Simulation summary

Calculations on a Cl atom (in ClH2Si; bonded to Si, and to Zr of the surface) of reacted SiH2Cl2 (split into ClH2Si (on O and Zr) and Cl (on Zr)) on bare (-111) surface of monoclinic ZrO2 (coverage 0.75 per nm²) with PBEsol ΔSCF on r2SCAN+rVV10 geometries (remark: its lab check passed, but had no case like this; other products may be lower) yield an E_B(Cl 2p3/2) (adsorbate-free surface E_vac = 0, calibrated to one experimental line) of 205.14 eV.

Calculations on a Cl atom (bonded to Si; Cl-Si 2.18 Å) of intact adsorbed SiH2Cl2 on Si(100)-(2×1), with one NH2 and one H on each dimer, and every NH2 on the same side of the row (coverage 0.85 per nm²) with PBEsol ΔSCF on r2SCAN+rVV10 geometries (remark: its lab check passed, but had no case like this; at best metastable, as a reacted form is lower) yield an E_B(Cl 2p3/2) (adsorbate-free surface E_vac = 0, calibrated to one experimental line) of 202.73 eV.

With PBEsol ΔSCF on r2SCAN+rVV10 geometries, we obtain for a Cl atom (in Cl3Si2; bonded to Si; one of 3 alike) of the adsorbed product of the step O-H* + (O)2Si(SiCl3)Cl* → (O)3Si(SiCl3)* + HCl (earlier: Si2Cl6 binds at O-H and loses Cl as HCl, then the grafted group loses Cl as HCl to another O-H; SiCl3 = trichlorosilyl) on amorphous SiO2 with 4.1 OH per nm² (coverage 0.69 per nm²) (remark: its lab check passed, but had no case like this; one small patch, and a learned potential made the glass; the surface is metastable, as it has a lower form; the product may have lower forms) an E_B(Cl 2p3/2) (adsorbate-free surface E_vac = 0, calibrated to one experimental line) of 205.82 eV.

Calculations on a Cl atom (bonded to 2 Hf of the surface) of reacted TiCl4 (split into Cl3Ti (on Hf and O) and Cl (on Hf)) on bare (001) surface of monoclinic HfO2 (coverage 0.95 per nm²) with r2SCAN ΔSCF on r2SCAN+rVV10 geometries (remark: its lab check passed, but had no case like this; the surface is metastable, as it has a lower form; other products may be lower) yield an E_B(Cl 2p3/2) (adsorbate-free surface E_vac = 0, calibrated to one experimental line) of 203.71 eV.